Calculated properties

Crystal, System, Theory, Remark, Result
"hydroxyl-covered m-HfO2(-111) with terminal OH at 2.3/nm², bridging OH at 2.3/nm² and H2O at 2.3/nm²", "C atom (in C8H25N4Sn; bonded to 3 H and N; C-N 1.45 Å; one of 6 alike) of reacted Sn(NMe2)4 (turned into C8H25N4Sn (with H from the slab, on Hf and O)), coverage 0.76 per nm²", HSE06 ΔSCF on r2SCAN+rVV10 geometries, not checked against measurements; other products may be lower, core-level C 1s binding-energy shift (relative to C bonded to 3 H and N in gaseous Sn(NMe2)4) -0.72 eV
"Ru(0001), with a quarter layer of O in hcp hollows (2×2)", "C atom (in C7H9; bonded to H and 2 C, and to Ru of the surface; C-C 1.43 to 1.45 Å, C-surface Ru 2.23 Å; one of 3 alike) of the adsorbed product of the step Ru(EtCp)2 → Ru(EtCp)* + EtCp*, coverage 0.99 per nm²", r2SCAN ΔSCF on r2SCAN+rVV10 geometries, not checked against measurements; the product may have lower forms, "core-level C 1s binding-energy shift (relative to C bonded to H, 2 C and Ru in gaseous Ru(EtCp)2, the lower in binding energy of 2 such, after adding the adsorbate-free surface's work function) -0.47 eV; initial-state part of the C 1s shift (relative to C bonded to H, 2 C and Ru in gaseous Ru(EtCp)2, the lower in binding energy of 2 such, after adding the adsorbate-free surface's work function) 1.86 eV; final-state (screening) part of the C 1s shift (relative to C bonded to H, 2 C and Ru in gaseous Ru(EtCp)2, the lower in binding energy of 2 such, after adding the adsorbate-free surface's work function) -2.33 eV"
"hydroxylated wurtzite ZnO(10-10), with 3.0 terminal OH, 3.0 bridging OH and 3.0 H2O per nm²", "C atom (in C2H6Al; bonded to 3 H and Al; one of 2 alike) of the adsorbed product of the step O-H* + AlMe3 → O-AlMe2* + CH4, coverage 0.75 per nm²", HSE06 ΔSCF on r2SCAN+rVV10 geometries, not checked against measurements; the product may have lower forms, core-level C 1s binding-energy shift (relative to C bonded to 3 H and Al in gaseous AlMe3) -1.53 eV
a-SiO2 with CH3 bonded to surface Si at 4.1 groups/nm², "C atom (in C4H8O; bonded to 2 H and 2 C; one of 2 alike) of reacted butanal (turned into C5H11O (with CH3 from the slab, on Si)), coverage 0.69 per nm²", HSE06 ΔSCF on r2SCAN+rVV10 geometries, "not checked against measurements; one small patch, and a learned potential made the glass; other products may be lower", "core-level C 1s binding-energy shift (relative to C bonded to 2 H and 2 C in gaseous butanal, a mean over 2 such atoms) -1.61 eV"
bare β-Si3N4(0001), "C atom (bonded to 3 H and Si; C-Si 1.85 Å; one of 5 alike) of intact adsorbed SiMe3(NHSiMe3), coverage 0.67 per nm²", r2SCAN ΔSCF on r2SCAN+rVV10 geometries, "not checked against measurements; the surface is metastable, as it has a lower form; at best metastable, as a reacted form is lower", core-level C 1s binding-energy shift (relative to C bonded to 3 H and Si in gaseous SiMe3(NHSiMe3)) 0.67 eV; initial-state part of the C 1s shift (relative to C bonded to 3 H and Si in gaseous SiMe3(NHSiMe3)) 1.65 eV; final-state (screening) part of the C 1s shift (relative to C bonded to 3 H and Si in gaseous SiMe3(NHSiMe3)) -0.98 eV
amorphous Al2O3 surface with OH at an areal density of 7.2 nm⁻², "C atom (bonded to 3 H and C; one of 8 alike) of intact adsorbed Hf(NEt2)4, coverage 0.45 per nm²", HSE06 ΔSCF on r2SCAN+rVV10 geometries, "not checked against measurements; one small patch, and a learned potential made the glass; the surface is metastable, as it has a lower form; at best metastable, as a reacted form is lower", core-level C 1s binding-energy shift (relative to C bonded to 3 H and C in gaseous Hf(NEt2)4) -0.91 eV